Calculations on a two-dimensional structure of MoS4W with HSEsol yield a calculated smallest direct gap of 2.280 eV.
Calculations on rhombohedral BiSbTe3 (R3m, no. 160) (shear strain of +4.5% between the [11-20] and [1-100] directions) with HSE03 (remark: doubtful: the gap is so narrow that the bands may be crossed or inverted) yield a calculated smallest direct gap of 0.078 eV.
Calculations on a two-dimensional structure of Ge2SSe with PBEsol yield a CBM depth below vacuum of 3.5 eV.
Calculations on HfSn2GeO8 (Pmmm) with MACE-MPA-0 (machine-learned potential) yield a heat of formation of -2.2 eV atom⁻¹.
Calculations on rhombohedral GaInO3 (R-3, no. 148) (-2.4% axial strain in the [1-100] direction) with PBE (remark: doubtful) yield a mean ε_trans of 0.856 %.
With PBE, we obtain for B2 AuZn (Pm-3m) an average DOS within approximately ±0.2 eV of the Fermi level of 0.233 states/eV per atom and an average Fermi velocity of 15.26 10⁵ m/s.
With PBE, we obtain for tetragonal CuPt (P4/mmm, no. 123) an average DOS within approximately ±0.2 eV of the Fermi level of 0.883 states/eV per atom and an average Fermi velocity of 4.037 10⁵ m/s.
Calculations on cubic LaSe (lanthanum monoselenide) (Fm-3m, no. 225) (fixed LaS cell) with PBEsol yield an average DOS within approximately ±0.2 eV of the Fermi level of 0.518 states/eV per atom and an average Fermi velocity of 7.665 10⁵ m/s.